chalcopyrite magnesium germanium arsenide by r2SCAN meta-GGA -> cell parameter a 5.961 Å, unit cell dimension c 11.09 Å
HfWSi (space group Pnma, No. 62), W-site Li (Li_{W}), 1-in-8 replacement by r2SCAN meta-GGA -> cell parameter a 6.862 Å, lattice constant b 3.525 Å, unit cell dimension c 8.141 Å, mean distance between the dopant and its 6 nearest neighbours 2.612 Å, relative change in volume per atom -0.180 %
Ti2TaAlC2 (space group P-3m1), Cd substituting for Al, 12.5% Cd by r2SCAN meta-GGA -> cell parameter a 3.085 Å, unit cell dimension c 18.81 Å, mean distance between the dopant and its 12 nearest neighbours 3.010 Å, relative change in volume per atom 0.845 %
nickel tantalate (NiTa₂O₆) (space group P4₂/mnm, No. 136), Ni-site Ga (Ga_{Ni}), 1-in-4 replacement by DFT (PBEsol) -> cell parameter a 4.726 Å, unit cell dimension c 9.006 Å, mean distance between the dopant and its 6 nearest neighbours 2.012 Å, relative change in volume per atom 0.062 %
BiGaO2S (space group P4mm), Te substituting for S, 1 in 6 by r2SCAN meta-GGA -> cell parameter a 3.803 Å, unit cell dimension c 5.773 Å, mean shortest interatomic distance from the doping site 2.460 Å, relative change in volume per atom 3.124 %
Ga4Al3AsSb6 (space group P1) by r2SCAN meta-GGA -> cell parameter a 4.311 Å, lattice constant b 4.312 Å, unit cell dimension c 24.70 Å
D03 Fe3Co (space group Fm-3m) by DFT (PBEsol) -> cell parameter a 5.599 Å, mass density 8.569 g/cm^3, nearest-neighbor distance averaged over all atoms 2.424 Å, average distance from Co to its 8 nearest neighbors 2.424 Å
ZrIrPdAl (space group F-43m) by r2SCAN meta-GGA -> cell parameter a 6.377 Å